{"formula": "orthorhombic BaAg2HfSe4", "sg": "No. 23", "xc": "r2SCAN+rVV10 shifted to the HSE06 gap", "long-wavelength refractive index": 2.61, "high-frequency dielectric constant": 6.83, "refractive index at 589 nm": 2.92, "double refraction at long wavelengths": 0.087, "Δn at 589 nm": 0.117, "direct-transition absorption onset at α = 1 × 10⁴ cm⁻¹ [eV]": 1.89}
{"formula": "rhombohedral YMg2PaS6", "sg": "No. 146", "xc": "r2SCAN shifted to the HSE06 gap", "long-wavelength refractive index": 2.38, "high-frequency dielectric constant": 5.67, "refractive index at 589 nm": 2.52, "double refraction at long wavelengths": 0.006, "Δn at 589 nm": 0.010, "Abbe number V_d": 12}
{"formula": "tetragonal YPaN2Te", "sg": "No. 107", "xc": "r2SCAN shifted to the HSE06 gap", "long-wavelength refractive index": 3.02, "high-frequency dielectric constant": 9.13, "refractive index at 589 nm": 3.51, "double refraction at long wavelengths": 0.258, "Δn at 589 nm": 0.445, "direct-transition absorption onset at α = 1 × 10⁴ cm⁻¹ [eV]": 2.20}
{"formula": "monoclinic Sr2BiTaO6", "sg": "No. 12", "xc": "r2SCAN shifted to the HSE06 gap", "long-wavelength refractive index": 2.17, "high-frequency dielectric constant": 4.71, "refractive index at 589 nm": 2.25, "double refraction at long wavelengths": 0.036, "Δn at 589 nm": 0.035, "Abbe number V_d": 19}
{"formula": "monoclinic Cs2LiNp2S6", "sg": "No. 12", "xc": "r2SCAN+rVV10 shifted to the HSE06 gap", "long-wavelength refractive index": 2.72, "high-frequency dielectric constant": 7.41, "refractive index at 589 nm": 2.35, "double refraction at long wavelengths": 1.061, "Δn at 589 nm": 0.389, "direct-transition absorption onset at α = 1 × 10⁴ cm⁻¹ [eV]": 0.89}
{"formula": "monoclinic CsIn(HPO4)2", "sg": "No. 14", "xc": "r2SCAN shifted to the HSE06 gap", "long-wavelength refractive index": 1.62, "high-frequency dielectric constant": 2.61, "refractive index at 589 nm": 1.63, "double refraction at long wavelengths": 0.020, "Δn at 589 nm": 0.020, "Abbe number V_d": 74}
{"formula": "monoclinic C5H7Br2ClN2O", "sg": "No. 14", "xc": "r2SCAN+rVV10 shifted to the HSE06 gap", "long-wavelength refractive index": 1.80, "high-frequency dielectric constant": 3.24, "refractive index at 589 nm": 1.86, "double refraction at long wavelengths": 0.364, "Δn at 589 nm": 0.429, "Abbe number V_d": 17}
{"formula": "LiYb(CN2)2", "sg": "Pbcn", "xc": "r2SCAN shifted to the HSE06 gap", "long-wavelength refractive index": 1.98, "high-frequency dielectric constant": 3.91, "refractive index at 589 nm": 2.07, "double refraction at long wavelengths": 0.628, "Δn at 589 nm": 0.698, "Abbe number V_d": 11}
{"formula": "LiYPaS4", "sg": "Imma", "xc": "r2SCAN+rVV10 shifted to the HSE06 gap", "long-wavelength refractive index": 2.24, "high-frequency dielectric constant": 5.03, "refractive index at 589 nm": 2.32, "double refraction at long wavelengths": 0.071, "Δn at 589 nm": 0.372, "direct-transition absorption onset at α = 1 × 10⁴ cm⁻¹ [eV]": 1.63}
{"formula": "Ca6InN5", "sg": "P63/mcm", "xc": "r2SCAN shifted to the HSE06 gap", "long-wavelength refractive index": 2.29, "high-frequency dielectric constant": 5.23, "refractive index at 589 nm": 2.59, "double refraction at long wavelengths": 0.135, "Δn at 589 nm": 0.191, "direct-transition absorption onset at α = 1 × 10⁴ cm⁻¹ [eV]": 1.95}
{"formula": "orthorhombic SrSnS2", "sg": "No. 31", "xc": "r2SCAN+rVV10 shifted to the HSE06 gap", "long-wavelength refractive index": 3.09, "high-frequency dielectric constant": 9.57, "refractive index at 589 nm": 3.33, "double refraction at long wavelengths": 0.555, "Δn at 589 nm": 0.545, "direct-transition absorption onset at α = 1 × 10⁴ cm⁻¹ [eV]": 1.11}
{"formula": "trigonal BiInS2", "sg": "No. 156", "xc": "r2SCAN+rVV10 shifted to the HSE06 gap", "long-wavelength refractive index": 3.34, "high-frequency dielectric constant": 11.2, "refractive index at 589 nm": 4.22, "double refraction at long wavelengths": 0.002, "Δn at 589 nm": 0.166, "direct-transition absorption onset at α = 1 × 10⁴ cm⁻¹ [eV]": 1.76}
{"formula": "monoclinic TlV3O8", "sg": "No. 11", "xc": "r2SCAN shifted to the HSE06 gap", "long-wavelength refractive index": 2.28, "high-frequency dielectric constant": 5.22, "refractive index at 589 nm": 2.41, "double refraction at long wavelengths": 0.146, "Δn at 589 nm": 0.199, "Abbe number V_d": 13}
{"formula": "trigonal CdZnO2", "sg": "No. 156", "xc": "r2SCAN shifted to the HSE06 gap", "long-wavelength refractive index": 2.19, "high-frequency dielectric constant": 4.80, "refractive index at 589 nm": 2.40, "double refraction at long wavelengths": 0.003, "Δn at 589 nm": 0.126, "direct-transition absorption onset at α = 1 × 10⁴ cm⁻¹ [eV]": 1.57}
{"formula": "Gd2S3-type Sc2O3", "sg": "No. 62", "xc": "r2SCAN shifted to the HSE06 gap", "long-wavelength refractive index": 2.16, "high-frequency dielectric constant": 4.68, "refractive index at 589 nm": 2.21, "double refraction at long wavelengths": 0.072, "Δn at 589 nm": 0.076, "Abbe number V_d": 33, "measured": "Sc2O3 (Ia-3): refractive index 1.91, electronic permittivity 4 (from n squared)"}
{"formula": "trigonal Cs3As2Br6Cl3", "sg": "No. 164", "xc": "r2SCAN+rVV10 shifted to the HSE06 gap", "long-wavelength refractive index": 2.16, "high-frequency dielectric constant": 4.66, "refractive index at 589 nm": 2.33, "double refraction at long wavelengths": 0.019, "Δn at 589 nm": 0.015, "direct-transition absorption onset at α = 1 × 10⁴ cm⁻¹ [eV]": 2.76}
{"formula": "monoclinic Tl6I5Br", "sg": "No. 12", "xc": "r2SCAN+rVV10 shifted to the HSE06 gap", "long-wavelength refractive index": 2.37, "high-frequency dielectric constant": 5.62, "refractive index at 589 nm": 2.56, "double refraction at long wavelengths": 0.009, "Δn at 589 nm": 0.012, "direct-transition absorption onset at α = 1 × 10⁴ cm⁻¹ [eV]": 2.68}
{"formula": "monoclinic Na2UO3", "sg": "No. 12", "xc": "r2SCAN+U shifted to the HSE06 gap", "long-wavelength refractive index": 1.87, "high-frequency dielectric constant": 3.51, "refractive index at 589 nm": 1.94, "double refraction at long wavelengths": 0.142, "Δn at 589 nm": 0.204, "direct-transition absorption onset at α = 1 × 10⁴ cm⁻¹ [eV]": 2.66}
{"formula": "monoclinic BaSiO3", "sg": "No. 15", "xc": "r2SCAN shifted to the HSE06 gap", "long-wavelength refractive index": 1.63, "high-frequency dielectric constant": 2.66, "refractive index at 589 nm": 1.65, "double refraction at long wavelengths": 0.020, "Δn at 589 nm": 0.020, "Abbe number V_d": 64, "measured": "BaSiO3 (P212121): refractive index 1.67"}
{"formula": "Mg10Si3O14F4", "sg": "Pnnm", "xc": "r2SCAN shifted to the HSE06 gap", "long-wavelength refractive index": 1.60, "high-frequency dielectric constant": 2.57, "refractive index at 589 nm": 1.61, "double refraction at long wavelengths": 0.009, "Δn at 589 nm": 0.009, "Abbe number V_d": 85}
{"formula": "orthorhombic Dy3S2Cl5", "sg": "No. 62", "xc": "r2SCAN shifted to the HSE06 gap", "long-wavelength refractive index": 2.10, "high-frequency dielectric constant": 4.40, "refractive index at 589 nm": 2.16, "double refraction at long wavelengths": 0.084, "Δn at 589 nm": 0.100, "Abbe number V_d": 24}
{"formula": "Ag2Mg3(AsO4)3", "sg": "C2/c", "xc": "r2SCAN shifted to the HSE06 gap", "long-wavelength refractive index": 1.86, "high-frequency dielectric constant": 3.45, "refractive index at 589 nm": 1.94, "double refraction at long wavelengths": 0.171, "Δn at 589 nm": 0.244, "direct-transition absorption onset at α = 1 × 10⁴ cm⁻¹ [eV]": 2.25}
{"formula": "tetragonal Fr4VS4", "sg": "No. 137", "xc": "r2SCAN+rVV10 shifted to the HSE06 gap", "long-wavelength refractive index": 1.99, "high-frequency dielectric constant": 3.94, "refractive index at 589 nm": 1.95, "double refraction at long wavelengths": 0.017, "Δn at 589 nm": 0.171, "direct-transition absorption onset at α = 1 × 10⁴ cm⁻¹ [eV]": 2.01}
{"formula": "monoclinic Cs3SiS3", "sg": "No. 12", "xc": "r2SCAN+rVV10 shifted to the HSE06 gap", "long-wavelength refractive index": 1.96, "high-frequency dielectric constant": 3.83, "refractive index at 589 nm": 2.02, "double refraction at long wavelengths": 0.033, "Δn at 589 nm": 0.034, "Abbe number V_d": 19}